{"formula": "Ho2SbO2", "sg": "I4/mmm", "xc": "r²SCAN", "mean Bader charge (Ho) [e]": 2.04, "mean Bader charge (Sb) [e]": -1.28, "mean Bader charge (O) [e]": -1.40}
{"formula": "orthorhombic CHf4N", "sg": "Imma", "xc": "r²SCAN", "mean Bader charge (Hf) [e]": 1.10, "mean Bader charge (C) [e]": -2.37, "mean Bader charge (N) [e]": -2.03}
{"formula": "Zr2FeP", "sg": "Amm2", "xc": "r²SCAN", "mean Bader charge (Zr) [e]": 1.36, "mean Bader charge (Fe) [e]": -0.96, "mean Bader charge (P) [e]": -1.77}
{"formula": "trigonal Co2Pd", "sg": "P-3m1", "xc": "r²SCAN", "mean Bader charge (Co) [e]": 0.14, "mean Bader charge (Pd) [e]": -0.28}